DFT results

perovskite SrHfO3 with 1 Mg and 1 W both substituting for Hf per 8 formula units, lowest arrangement found, stress-free, space group P-1, pseudocubic axes a ≤ b ≤ c; r2SCAN+rVV10 (remark: not checked against measurements); lattice constant a: 4.045 Å; lattice constant b: 4.048 Å; lattice constant c: 4.054 Å; volume per formula unit: 66.39 Å³; mean bond angle at the anions that join octahedra: 159.6 degrees; largest deviation of a cell angle from 90°: 0.1 degrees
zinc blende AlN co-doped with 12.5% Sr and 12.5% Zr on the cation sites, stress-free, one quasi-random Al36Sr6Zr6N48 cell; r2SCAN+rVV10 (remark: not checked against measurements); lattice constant a: 4.581 Å
niobium nitride (space group Fm-3m), under a constant hydrostatic pressure of 4 GPa; DFT-r2SCAN (remark: in r2SCAN the structure is unstable, or nearly so, even before it's strained); lattice constant a: 4.393 Å; vs measured: NbN (NaCl type, Fm-3m) at ambient pressure: a = 4.37 Å
halite-structured Al0.75Sc0.25N with a cation-site Hf occupancy of 2.08% and an anion-site C occupancy of 2.08%, stress-free, one quasi-random Al35Sc12HfCN47 cell; DFT (LDA) (remark: not checked against measurements); lattice constant a: 4.154 Å